First-principles data

crystal & space group & functional & shear modulus (Hill average) [GPa] & Young's modulus (Hill average) [GPa] & highest zone-centre vibration of the computed cell [cm⁻¹] & energy relative to the I-42m order [meV/atom] & Poisson's ratio (Hill average) & longitudinal speed of sound in a polycrystal [km/s] \\
\hline
orthorhombic MgIn2SnAs4 & Aem2 & PET-MAD-S 1.6 (machine-learned potential) & 23.00 & 60.19 & 310.7 & 5.698 & 0.308 & 4.090 \\